DFT results

Task: estimate the HSE06 result for a vacancy of O next to interstitial H in monoclinic HfO2 (P21/c) (on the O site with 4 Hf neighbours at a mean 2.20 Å, net spin 1 μB at charge 0 and 0 μB at charge -1, in a metastable form at charge 0) (remark: one charge is never the lowest (negative U); one vibration describes it poorly; the host also self-traps holes; such barriers missed their lab check, and real ones can be far lower).
Answer: Marcus capture barrier (hole capture at charge -1) 2.04 eV

Q: What does HSE06 give for a complex of substitutional iron on the gallium site and a nitrogen interstitial (Fe_Ga–N_i) in wurtzite gallium nitride (μ_tot(q = +2) = 4 μB, μ_tot(q = +1) = 3 μB) (remark: may be a broken-symmetry spin state; other motions may carry the capture; such barriers missed their lab check, and real ones can be far lower)?
A: The Marcus capture barrier (electron capture at charge +2) is 0.93 eV.

Task: estimate the r²SCAN result for Pt on Si's site next to S on Si's site in diamond cubic Si (Fd-3m) (net spin 1 μB at charge +1 and 2 μB at charge 0) (remark: the spin is unsure; other motions may carry the capture; from an extrapolated curve; such barriers missed their lab check, and real ones can be far lower).
Answer: Marcus capture barrier (hole capture at charge 0) 0.42 eV

Task: estimate the HISS result for substitutional aluminum on the carbon site (Al_C) in 4H-silicon carbide (quasi-cubic (k) C site, total magnetic moment 1 μB for q = +2 and 2 μB for q = +1, metastable configuration for q = +1) (remark: the same atoms are lower as another defect; the spin is unsure; other motions may carry the capture; such barriers missed their lab check, and real ones can be far lower).
Answer: Marcus capture barrier (hole capture at charge +1) 0.02 eV